Simulation summary

| compound | space group | case | functional | remark | formation energy [eV] |
|---|---|---|---|---|---|
| tetragonal TaCuAl6 | P4/mmm, #123 | neutral missing copper atom, relative to the pure elements, supercell of 32 atoms | r²SCAN | - | 1.11 |
| tetragonal BaMg2Bi2 | I4/mmm, #139 | neutral missing bismuth atom, relative to the pure elements, supercell of 45 atoms | PET-MAD-S 1.6 (machine-learned potential) | - | 2.45 |
| Pd2O3 | Cmmm | neutral Pd interstitial, 30-atom cell, Pd-rich | SevenNet-0 (machine-learned potential) | doubtful: the cells may differ in a second way, such as a distortion that only some of them made, so their differences needn't come from the stated change | 0.80 |
| AgSn4Sb5 | I4/mmm | neutral Sb vacancy (next to 4 Ag and 2 Sn), 50-atom cell, from the pure elements | r2SCAN-L | doubtful: it includes the strain energy of another functional's geometry | 0.07 |